the reaction CH3CH2I* → CH3CHI* + H* on Ir(111) precovered with 1.9 (EtCp) per nm² (1.61 nm² cell) was studied in RPBE//rev-vdW-DF2 (remark: a reactant or product has no intact minimum), where its ETS − EIS, with the adsorbed reactant as initial state equals 1.70 eV.

the reaction MoOCl3* → MoOCl2* + Cl* on Mo(110) precovered with 10.7 Si per nm² (1.12 nm² cell) was studied in optB88-vdW//rev-vdW-DF2 (remark: the same calculation in rev-vdW-DF2 missed its lab check on clean surfaces' barriers; the surface itself rearranges), where its ETS − EIS, with the adsorbed reactant as initial state equals 0.26 eV.

Within RPBE//rev-vdW-DF2, the dissociation of adsorbed HCHO into adsorbed HCO and H on the Rh(111) surface precovered with 1.9 MeCp ligands per nm² (1.57 nm² cell) is found to have an ETS − EIS, with the adsorbed reactant as initial state of 0.18 eV and a reverse activation energy relative to the separately adsorbed products of 0.53 eV.

Within RPBE//rev-vdW-DF2, the reaction Ru(C6H6)(chd)* → Ru(cyclo[CCHCHCHCHCH])(chd)* + H* on Ru(10-15) precovered with 11.8 H per nm² (1.69 nm² cell, chd: 1,3-cyclohexadiene) (remark: an adsorbate's ring lies on the surface, and has nearly left its metal; the reactant is unbound in this method, so this means little) is found to have an ETS − EIS, with the adsorbed reactant as initial state of 1.17 eV.